Task: estimate the RPBE on rescaled r2SCAN geometries result for the N-O pair (N off-centre on a vacant Ni site and O off-centre on a vacant Ni site) in NiAl in Pm-3m (CsCl type structure, 108-site supercell, 2.65 Å apart, on lattice sites 4.05 Å apart, sharing 2 host neighbours, N beside 4 Al and 1 Ni, O beside 4 Al and 1 Ni) (remark: not checked against measurements; may include binding to the vacancies beside the guests; the interaction reaches far, so further shells and periodic images may matter).
Answer: binding energy (positive if they attract) 0.451 eV

Task: estimate the rev-vdW-DF2 result for oxygen interstitial in the subsurface region of Al(111) (2.0 O nm⁻², minimum-energy subsurface site no deeper than 2.15 Å).
Answer: height of O above the clean surface's top atoms -1.66 Å, distance from O to the nearest Al 1.90 Å and Bader charge of O -1.84 e

Task: estimate the a collision-limit estimate on CCSD(T)//PBE0-D3(BJ) result for the gas-phase reaction TiBr(OMe)3 → TiBr(OMe)2 + OMe (remark: not checked against measurements).
Answer: log10 of an upper bound on the high-pressure rate constant in s⁻¹ (200 °C) -24.2, log10 of an upper bound on the high-pressure rate constant in s⁻¹ (300 °C) -16.5 and log10 of an upper bound on the high-pressure rate constant in s⁻¹ (400 °C) -11.0

Q: What does HSE06 ΔSCF on r2SCAN+rVV10 geometries give for a C atom (in C3H9HfO3; bonded to 3 H and O; C-O 1.40 Å; one of 2 alike) of reacted Hf(OMe)4 (split into C3H9HfO3 (on O and Si) and CH3O (on Si)) on dried amorphous SiO₂ surface with strained, exposed Si and a free OH density of 1.4 nm⁻² (adsorbed at a surface density of 0.69 × 10¹⁴ per cm²) (remark: its lab check passed, but had no case like this; one small patch, and a learned potential made the glass; the surface is metastable, as it has a lower form; other products may be lower)?
A: The core-level C 1s binding energy (from the vacuum level of the adsorbate-free surface, calibrated to one measured line) is 291.69 eV.

Q: What does RPBE ΔSCF on r2SCAN+rVV10 geometries give for a surface W atom (bonded to H and 10 W, and to C of the adsorbate; level with the adsorbate-free surface's top heavy atom; one of 3 alike) beside intact adsorbed Ru(EtCp)2 on pristine W(110) (adsorbed at a surface density of 0.88 × 10¹⁴ per cm²) (remark: its lab check passed, but had no case like this; partly dissociated, with a bond stretched by over 18%)?
A: The core-level W 4f7/2 binding energy (from the Fermi level, calibrated to one measured line) is 31.28 eV and the core-level W 4f7/2 binding-energy shift (relative to the substrate's own line) is -0.12 eV.

Q: What does CCSD(T)//ωB97X-D3(BJ) give for the gas-phase dissociative ionization e⁻ + ReBr4 → ReBr3⁺ + Br + 2 e⁻ (remark: not checked against measurements)?
A: The thermochemical threshold energy at 0 K is 10.62 eV.

Task: estimate the DFT-r2SCAN result for C15b SnCu₄Mg (cell and coordinates from the r²SCAN meta-GGA).
Answer: mean Fermi velocity 8.61 ×10⁵ m/s

Task: estimate the r2SCAN-D4//ωB97X-D3(BJ) result for dissociative ionization of gaseous OsI by electron impact to form Os⁺ + I + 2 e⁻ (remark: not checked against measurements; an electronic state is unsure).
Answer: thermochemical threshold energy at 0 K 11.02 eV

Task: estimate the RPBE result for hcp Pb in P6₃/mmc (remark: not checked against measurements; the phonons aren't converged; the lattice has imaginary phonons at 295 K in one or more functionals).
Answer: product ρλ of resistivity and mean free path (constant mean free path, along a) 9.46 ×10⁻¹⁶ Ω m², product ρλ of resistivity and mean free path (constant mean free path, along c) 8.48 ×10⁻¹⁶ Ω m² and product ρλ of resistivity and mean free path (constant mean free path, averaged over directions) 9.11 ×10⁻¹⁶ Ω m²

Q: What does DFT-PBEsol give for Σ3 (111)[11̄0] symmetric tilt grain boundary in fcc Rh (remark: not checked against measurements)?
A: The work of separation is 4.78 J/m².

Q: What does DFT-HSE06 give for a pair made of a substitutional antimony impurity and the vacancy in Si-I (charge 0, spin 1/2, about Cs symmetry, nucleus: Si with 4 Si at 2.36 Å, 3.83 Å from the atom with the most spin) (remark: the ground state is unsure; the isotropic part lacks core polarization)?
A: The isotropic ²⁹Si hyperfine coupling a is -27.7 MHz and the axial ²⁹Si hyperfine coupling b (A∥ = a + 2b) is -4.96 MHz.

Q: What does r2SCAN+rVV10 give for C in P63/mmc (graphitic structure, in tension along [10-10], other stresses relaxed)?
A: The shortest C-C distance (among the unstrained crystal's neighbours, at the highest stress) is 1.43 Å and the longest C-C distance (among the unstrained crystal's neighbours, at the highest stress) is 1.78 Å.

Task: estimate the ωB97M-V//ωB97X-D3(BJ) result for the gas-phase dissociative electron attachment e⁻ + HfH3(SH) → HfH3 + SH⁻ (remark: not checked against measurements).
Answer: thermochemical threshold energy at 0 K 2.07 eV

Q: What does DFT-PBEsol give for Ti on Al's site paired with one Al vacancy in Al3Ti in I4/mmm (D022 structure) (remark: the same calculation in r2SCAN missed its lab check on diffusion in compounds; its lowest form is Ti vacancy plus 2 × Ti on Al's site)?
A: The effective formation energy (stoichiometric crystal at 300 °C) is 3.21 eV.

Task: estimate the r2SCAN + T-matrix and Boltzmann transport result for a chlorine-on-nitrogen substitution in wurtzite AlN in P6₃mc (isotropic average, 1×10²⁰ cm⁻³ neutral defects, Cl displaced from the lattice site after relaxation) (remark: this method missed its lab check; the change in the bonds probably reaches beyond the atoms calculated).
Answer: lattice thermal conductivity at 200 K 129 W/(m K), lattice thermal conductivity at 400 K 80.1 W/(m K) and lattice thermal conductivity at 600 K 61.4 W/(m K)

Q: What does HSE06-D3(BJ)//r2SCAN+rVV10 give for the reaction N-H* + GeCl4 → N-GeCl3* + HCl on amorphous Si2N2O with 1.7 NH2, 3.4 OH and 3.4 NH per nm² (1.18 nm² cell) (remark: not checked against measurements; its edge-sharing tetrahedra may be unusually reactive; one patch of a glass that a learned potential made; the slab has a lower form)?
A: The reaction energy (from the separated reactants to the adsorbed products) is -0.51 eV, the reaction energy (from the separated reactants to the separated products) is -0.08 eV and the desorption energy of the gaseous product is 0.43 eV.

Task: estimate the PBEsol ΔSCF on r2SCAN+rVV10 geometries result for a C atom (bonded to 2 H and 2 C; 2.0 Å above the adsorbate-free surface's top heavy atom) of intact adsorbed HexSH on hydroxylated (1̄11) surface of monoclinic HfO₂ with 2.3 terminal and 2.3 bridging OH groups per nm² (adsorbed at a surface density of 0.76 × 10¹⁴ per cm²) (remark: its lab check passed, but had no case like this).
Answer: core-level C 1s binding energy (from the vacuum level of the adsorbate-free surface, calibrated to one measured line) 290.20 eV

Task: estimate the RPBE//rev-vdW-DF2 result for a layer of N adatoms on the Ni-terminated (100) face of delta-phase Ni₂Si (axes b < a < c) (slab cell with a surface area of 1.05 nm²) (remark: not checked against measurements; the surface itself rearranges; may be far too high, as forms that rebuild the surface were set aside).
Answer: mean formation energy per adsorbate (7.6 per nm², against N2(g)) 0.79 eV and mean formation energy per adsorbate (9.6 per nm², against N2(g)) 0.93 eV

Q: What does r2SCAN-D4//ωB97X-D3(BJ) give for the gas-phase ion-pair formation e⁻ + BMe2Cl → BMe2⁺ + Cl⁻ + e⁻ (remark: not checked against measurements)?
A: The thermochemical threshold energy at 0 K is 7.76 eV.

Task: estimate the r2SCAN+rVV10 result for SiMe3(NMe2) adsorbed on bare Ge(100), with buckled dimers (p(2×2)) (undissociated, 0.78 molecules/nm²).
Answer: shortest bond from adsorbate N to surface Ge 2.19 Å, largest change in Si-N bond length on adsorption 0.097 Å, largest change in C-N bond length on adsorption 0.036 Å and largest change in Si-C bond length on adsorption -0.018 Å

Task: estimate the DD-RSH-CAM result for In on Nb's site in B-Nb2O5 in C2/c.
Answer: distance from the In atom to its nearest neighbour, O (charge 0) 2.00 Å, displacement of the In atom from the lattice site (charge 0) 0.26 Å, distance from the In atom to its nearest neighbour, O (charge -1) 2.08 Å, displacement of the In atom from the lattice site (charge -1) 0.17 Å, distance from the In atom to its nearest neighbour, O (charge -2) 2.05 Å and displacement of the In atom from the lattice site (charge -2) 0.09 Å

Task: estimate the transition-state theory on r2SCAN+rVV10 result for the reaction B(C2H5)3(g) → B(C2H5)2* + C2H5* (dissociative adsorption; B(C2H5)2 goes to the N atom and C2H5 to the Ga atom) at two top atoms that surface each other across a trough (bare Ga and bare N) on GaN(101̄0) clean surface (in-plane supercell area 1.32 nm²) (remark: this method missed its lab check on barriers).
Answer: log10 of the rate constant of crossing the barrier in s⁻¹ (from the adsorbed state, 700 °C) 10.4, log10 of the rate constant of crossing the barrier in s⁻¹ (from the adsorbed state, 900 °C) 10.9 and log10 of the rate constant of crossing the barrier in s⁻¹ (from the adsorbed state, 1100 °C) 11.2

Task: estimate the r2SCAN+rVV10 result for SiMe2Cl2 adsorbed on bare TiN(100) (coverage 0.86 per nm², reacted: split into SiC2H6Cl (on Ti) and Cl (on Ti), 1 Si-Cl bond opened) (remark: this method missed its lab check; other products may be lower).
Answer: reactive adsorption energy from the gas (negative if exothermic) -1.78 eV

Q: What does transition-state theory on r2SCAN+rVV10 give for the reaction Si-CH3 + NH3 → Si-NH2 + CH4 of one molecule with one Si-CH3 bond in organosilicate glass (SiCOH) with one methyl group to three Si (modelled as Si30C10O55H30) (at one 1.83 Å bond picked for a low product, with the attacked Si bonded to 3 O and 1 C, and the leaving C to 3 H and 1 Si at angles of 109°, 112° and 113° to the bond) (remark: not checked against measurements; the glass is a bond-switching model; may be several orders of magnitude too high; no tunnelling or back reaction)?
A: The log10 of the rate constant in s⁻¹ (once the molecule is beside the bond, 25 °C) is -17.9 and the log10 of the rate per bond in s⁻¹ (in equilibrium with the gas at 1 bar, 25 °C) is -27.3.

Task: estimate the optB88-vdW//rev-vdW-DF2 result for SiCl₃F* → SiCl₂F* + Cl* on the Si-terminated Mo₃Si(110) surface (remark: not checked against measurements).
Answer: reaction energy (each species adsorbed separately) -1.04 eV

Q: What does transition-state theory with Eckart tunneling on PBE0-D3(BJ)//ωB97X-D3(BJ) give for the gas-phase oxidative addition WCp2 + CH4 → WH(CH3)Cp2 (remark: the same calculation in ωB97M-V missed its lab check on rates; needs a change of spin, so may be far slower; may be far slower at low pressure; a path in another spin may be far faster; strong spin-orbit coupling is left out)?
A: The log10 of the rate constant in cm³ molecule⁻¹ s⁻¹ (100 °C, triplet path, high-pressure limit) is -35.6, the log10 of the rate constant in cm³ molecule⁻¹ s⁻¹ (200 °C, triplet path, high-pressure limit) is -30.7, the log10 of the rate constant in cm³ molecule⁻¹ s⁻¹ (300 °C, triplet path, high-pressure limit) is -27.5 and the log10 of the rate constant in cm³ molecule⁻¹ s⁻¹ (400 °C, triplet path, high-pressure limit) is -25.1.

Q: What does r2SCAN with half a core hole give for an O atom (neighbours In at 2.03 Å (which has 4 O), In at 2.12 Å (5 O), In at 2.25 Å (5 O), In at 2.30 Å (6 O); 1.85 Å from the defect) at an O vacancy (charge +2; the missing O was bonded to 2 In and 1 Zn; nearest metals In at 2.3 Å, In at 2.4 Å, Zn at 2.8 Å, In at 2.8 Å and In at 3.1 Å) in amorphous In-Ga-Zn oxide (In:Ga:Zn = 2:1:2) (1 eV broadening, energy scale calibrated to ZnO's measured peak) (remark: not checked against measurements; a learned potential made the glass)?
A: The peak cross-section of the O K-edge absorption (1st of 3 peaks) is 1.33 Mb, the peak cross-section of the O K-edge absorption (2nd of 3 peaks) is 0.69 Mb and the peak cross-section of the O K-edge absorption (3rd of 3 peaks) is 0.65 Mb.

Task: estimate the CCSD(T)//ωB97X-D3(BJ) result for the reaction SiH₂(NSi₂H₆)(g) + e⁻ → SiH(NSi₂H₆)⁻(g) + H(g) (remark: not checked against measurements).
Answer: thermochemical threshold energy at 0 K 1.50 eV

Task: estimate the HSE06 ΔSCF on r2SCAN+rVV10 geometries result for a surface Al atom (bonded to 3 O, and to C of the adsorbate; 0.8 Å below the adsorbate-free surface's top heavy atom) beside intact adsorbed CF2 on amorphous Al₂O₃ with a surface OH density of 7.2 nm⁻² (adsorbed at a surface density of 0.90 × 10¹⁴ per cm²) (remark: its lab check passed, but had no case like this; one small patch, and a learned potential made the glass; the surface is metastable, as it has a lower form; at best metastable, as a reacted form is lower; a bond of the surface opens).
Answer: core-level Al 2p3/2 binding-energy shift (relative to the substrate's own line) -0.36 eV

Q: What does ωB97M-V//ωB97X-D3(BJ) give for gaseous PCl3 (name: phosphorus trichloride)?
A: The vertical ionization energy is 10.42 eV.

Task: estimate the ωB97M-V/SMD//B3LYP-D4 result for Si–O bond cleavage in the low-k organosilicate cluster model Si(OSiH₃)₂(CH₃)–OSiH₃ by HF₂⁻ with NH₄⁺ in aqueous solution (3 additional explicit water molecules, 1 M preassociated etchant, associative pathway) (remark: this method missed its lab check).
Answer: gas-phase electronic part of the Gibbs energy barrier at 25 °C -1.3 kJ/mol, continuum solvation part of the Gibbs energy barrier at 25 °C -15.3 kJ/mol, zero-point part of the Gibbs energy barrier at 25 °C 17.2 kJ/mol, thermal enthalpy part of the Gibbs energy barrier at 25 °C -4.9 kJ/mol and entropic (-TΔS) part of the Gibbs energy barrier at 25 °C 68.6 kJ/mol

Q: What does DFT-r2SCAN give for Te substituting for N at the I2 intrinsic stacking fault on (0001) in InN in P6₃mc (in the q = +1 charge state) (remark: not checked against measurements)?
A: The segregation energy (on the site nearest the fault plane, negative if bound, from the side of the polar fault on which the guest's energy is lower) is -0.089 eV.